First-principles data

CH3CNHCH3 adsorbed on Ir(111) | rev-vdW-DF2 | net Bader charge on the adsorbate: -0.03 e | work function change on adsorption (one adsorbate per 1.03 nm²): -1.17 eV | highest harmonic wavenumber of the adsorbate: 3279 cm-1
CH₃CHC(ads) on the mixed Si–Ti termination of C54-TiSi₂(131) (unit cell edges a < b < c) | rev-vdW-DF2 | net Bader charge on the adsorbate: -1.58 e | work function change on adsorption (one adsorbate per 1.11 nm²): -0.27 eV | highest harmonic wavenumber of the adsorbate: 2997 cm-1
SiMe3(NMe2) adsorbed on hydroxylated bixbyite In2O3(111), with 3.4 bridging OH per nm², coverage 0.56 per nm², intact | r2SCAN+rVV10 | net Bader charge on the adsorbate: 0.05 e | vacuum level shift on adsorption: -0.22 eV
Ru(acac)2 adsorbed on Ru(0001), acac: acetylacetonate | rev-vdW-DF2 | net Bader charge on the adsorbate: -1.40 e | work function change on adsorption (one adsorbate per 1.59 nm²): -1.01 eV | highest harmonic wavenumber of the adsorbate: 3041 cm-1
BuSH adsorbed on bare Co(0001), coverage 1.19 per nm², intact | r2SCAN+rVV10 (remark: at best metastable, as a reacted form is lower in r2SCAN+rVV10) | net Bader charge on the adsorbate: -0.09 e | work function change on adsorption: -1.38 eV | magnitude of the adsorbate's Hirshfeld spin moment: 0.05 μB
CH₂N on W(110) | rev-vdW-DF2 | net Bader charge on the adsorbate: -1.08 e | work function change on adsorption (one adsorbate per 1.14 nm²): -0.19 eV | highest harmonic wavenumber of the adsorbate: 3053 cm-1
AlH2(N(CH3)3) adsorbed on Cu(111) | rev-vdW-DF2 (remark: some starts fell apart, so it may be short-lived) | net Bader charge on the adsorbate: 0.66 e | work function change on adsorption (one adsorbate per 0.9 nm²): -1.70 eV | highest harmonic wavenumber of the adsorbate: 3053 cm-1
AlMe3 adsorbed on Mo(110), with half a layer of O in threefold hollows (2×1), coverage 0.89 per nm², intact | r2SCAN+rVV10 (remark: at best metastable, as a reacted form is lower in r2SCAN+rVV10) | net Bader charge on the adsorbate: 0.26 e | work function change on adsorption: -0.21 eV
Hf(NH₃)F₃* on Hf/N-terminated HfN(100) | rev-vdW-DF2 (remark: the program warned about an electronic state) | net Bader charge on the adsorbate: -0.51 e | work function change on adsorption (one adsorbate per 1.03 nm²): -0.56 eV | highest harmonic wavenumber of the adsorbate: 3404 cm-1
HfCl4 adsorbed on fluorinated hexagonal La2O3(0001), with 15.0 F per nm², coverage 0.83 per nm², intact | r2SCAN+rVV10 (remark: one of several forms of this termination; the surface is metastable, as it has a lower form; a bond of the surface opens) | net Bader charge on the adsorbate: -0.08 e | vacuum level shift on adsorption: 0.30 eV
B₂H₆ adsorbate on the (010) face of fluorinated β-Ga₂O₃, 2.9 terminal F/nm² and 8.7 bridging F/nm², coverage 0.73 per nm², intact | r2SCAN+rVV10 (remark: the surface is metastable, as it has a lower form) | net Bader charge on the adsorbate: 0.13 e | vacuum level shift on adsorption: -0.41 eV
CHC adspecies on the Si termination of TaSi₂(10-12) | rev-vdW-DF2 | net Bader charge on the adsorbate: -2.35 e | work function change on adsorption (one adsorbate per 1.53 nm²): -0.08 eV | highest harmonic wavenumber of the adsorbate: 2995 cm-1